First-principles data

formula & system & method & remark & 0 K thermochemical threshold energy [eV] \\
\hline
gas-phase dissociative ionization e⁻ + ZnCl2(thf) → ZnCl2⁺ + THF + 2 e⁻ & thf: tetrahydrofuran & ωB97M-V//ωB97X-D3(BJ) & not checked against measurements & 12.53 \\
BO + Br⁺ + 2e⁻ channel in the electron ionization of gas-phase BOBr & - & B2GP-PLYP-D3(BJ)//ωB97X-D3(BJ) & not checked against measurements & 16.01 \\
gas-phase dissociative ionization e⁻ + BH2(OiPr) → BH(OiPr)⁺ + H + 2 e⁻ & - & CCSD(T)//ωB97X-D3(BJ) & not checked against measurements & 10.41 \\
the gas-phase ion-pair formation e⁻ + In(CH2Ph)Cl2 → InCl2⁻ + CH2Ph⁺ + e⁻ & - & PBE0-D3(BJ)//ωB97X-D3(BJ) & not checked against measurements & 6.11 \\